yuanjiangite (AuSn), ε_[0001] = +1%, uniaxial by rev-vdW-DF2 → lowest ω_opt(Γ) (< 0 if imaginary) 48.77 1/cm
Ga5B3Sb8 [R3m] by PBEsol (remark: metallic, and in good metals electrons carry most of the heat; the lattice part leaves out scattering by electrons, so may be too high) → lowest ω_opt(Γ) (< 0 if imaginary) 26.08 1/cm, mean phonon thermal conductivity κph at a temperature of 300 K 18.68 W m-1 K-1, basal-plane (⊥ c) lattice thermal conductivity at T = 300 K 21.52 W m-1 K-1, phonon thermal conductivity along the c-axis at 300 K 12.98 W m-1 K-1, average κL at 300 K (isotopically pure) 19.29 W m-1 K-1
MoCu2Al [No. 123] by PBEsol → lowest ω_opt(Γ) (< 0 if imaginary) 154.4 1/cm, phonon contribution to the basal-plane electrical resistivity at 300 K 20.20 micro-ohm cm, c-axis resistivity due to electron-phonon scattering at 300 K 20.17 micro-ohm cm, electron-phonon coupling strength λ 0.302, electronic mean free path at T = 300 K 7.532 nm
HgCdZn6Se8 [P-42m] by PET-OMat-S (machine-learned potential) → lowest ω_opt(Γ) (< 0 if imaginary) 36.42 1/cm
Al2In2N2PAs [No. 25], (100) in-plane biaxial strain of +2% by r2SCAN → lowest ω_opt(Γ) (< 0 if imaginary) 84.86 1/cm
Zr2SSeTe2 [P3m1], at 1.5 GPa by HSE06+D3(BJ) → lowest ω_opt(Γ) (< 0 if imaginary) 37.96 1/cm
In4NP3 [No. 160], (0001) in-plane biaxial strain of +1% by PBEsol → lowest ω_opt(Γ) (< 0 if imaginary) 40.75 1/cm
BaAu2 [P6/mmm] by HSE06 → lowest ω_opt(Γ) (< 0 if imaginary) 47.73 1/cm